First-principles data

Mg₃Se₂S (Cmc2₁), (010) plane strained biaxially by +1% / DFT-PBEsol / hole mass (harmonic mean over directions): 0.596 m_e / energy relative to the unstrained cell: 0.990 meV/atom / mean in-plane stress, positive in tension: 0.658 GPa
TiCo₆Ge₃Si₃ (P3m1) / RPBE (remark: doubtful: it includes the strain energy of another functional's geometry) / formation energy: -0.30 eV per atom
Si₂SnGe (P4̄m2) / DFT-r2SCAN / formation energy: 0.12 eV per atom
anti-Ruddlesden-Popper Ca₄Sb₂O, (001) plane strained biaxially by +1.6% / PBE+D3(BJ) / computed smallest direct gap: 1.155 eV
Li₂Mg₃As₂Te (P4/mmm) / PET-OMAD-S (machine-learned potential) / lowest optical phonon at the zone centre (negative if imaginary): -99.17 cm⁻¹
δ-WN (P6̄m2), (0001) plane strained biaxially by +3% / DFT (LDA) / mean Fermi velocity: 6.955 10⁵ m/s / energy relative to the unstrained cell: 36.35 meV/atom / mean in-plane stress, positive in tension: 19.23 GPa
InGaPSb (Pmm2), (100) plane strained biaxially by -2.4% / DFT-PBE / energy relative to the unstrained cell: 11.65 meV/atom / mean in-plane stress, positive in tension: -2.715 GPa
Tb₃Fe₂Cd (Fd3̄m) / DFT-PBE / formation energy: 0.05 eV per atom
Sb₂S₃, free-standing 2D crystal, uniaxial strain of +0.8% parallel to the shortest primitive vector / DFT-PBE / mean distance to the nearest neighbour: 2.720 Å / height between the outermost atoms: 6.495 Å / shortest distance from S to its first shell of neighbours: 2.673 Å / longest distance from S to its first shell of neighbours: 2.910 Å / transverse strain in the plane: -0.222 %
CdFeCoO₄ (Imma) / DFT-r2SCAN / magnetic moment: 0.00 μB per atom
Ag₃Au₃Sb₂ (R3m), pressurized to 8 GPa / DFT-PBEsol / change in volume: -5.910 %
Fe₃Co₁₀Pd (P3m1) / EAM (force field) (remark: without LO-TO splitting) / highest zone-center phonon: 310 cm⁻¹